Within HSE, SrAg2Se2 [C2/c] is found to have a ΔEf of -0.96 eV atom⁻¹.